First-principles data

We ran HSE06+D3 on Li2TeCl6 in P-31m (+4.5% uniaxial strain along [1-100], other dimensions held) and found that its computed bandgap energy is 3.52 eV.

We ran DD-r²SCANH on Al5As3Se3 in Pmm2 (at 1 GPa) and found that its computed bandgap energy is 2.32 eV.

We ran LMBJ on cubic potassium tantalate (-2% biaxial strain in the (110) plane) and found that its computed bandgap energy is 3.70 eV. In the lab, unstrained KTaO3 (perovskite, Pm-3m) shows a band gap of 3.5 eV.

We ran DFT (PBEsol) on La2CoAg in P2_1/m (+1.5% uniaxial strain along [010]) and found that its V/N is 24.1 Å³ per atom.

When TaTiPt10 in C2/m is calculated with SevenNet-l3i5 (machine-learned potential), the ΔH_f is -0.62 eV atom⁻¹.

When BeMg3S2Se2 in R3m is calculated with DFT (PBEsol), the hole effective mass (harmonic mean over directions) is 0.572 m_0.

When C24H12Br6 in P-1 is calculated with rVV10, the ΔH_f is 0.01 eV atom⁻¹.

We ran DFT-LDA on Ta3TiCr2Pt2 in I4mm (remark: doubtful: it includes the strain energy of another functional's geometry) and found that its ΔH_f is -0.32 eV atom⁻¹.